Computed values

compound  symmetry  case  theory  remark  result
YFBr$_2$  P6$_3$/mmc  nanosheet, 3 layers  HSE06+D3  -  cleavage energy 0.2 J/m2
CoCuSn2  P-6m2  neutral Sn-on-Cu antisite, 32-atom cell, from the pure elements  DFT-PBEsol  -  formation energy 0.9 eV
In$_5$N$_4$P(11-20) surface  R3m  5.4 Å film  DFT-PBEsol  -  electron affinity 4.6 eV
Cr$_2$InCl$_6$(11-20) surface  P-31m  9.3 Å film  DFT-PBEsol  -  net magnetic moment 0.8 μB/atom
Ca4Al2N  I41/amd  (110) surface, 6.8 Å film  DFT-PBEsol  -  density of states within about 0.2 eV of the Fermi level 0.661 states/eV per atom
Mg$_4$Pt$_5$Cu  P4/mmm  neutral magnesium monovacancy (site 1 of 2), 40-atom cell  DFT (r2SCAN)  doubtful  density of states within about 0.4 eV of the Fermi level 0.274 states/eV per atom
Ag$_5$CuSn$_2$  Fmm2  -  SG4  -  density of states within about 0.4 eV of the Fermi level 0.275 states/eV per atom
TaMo$_5$W$_3$  Imm2  -  TM  -  density of states within about 0.4 eV of the Fermi level 0.474 states/eV per atom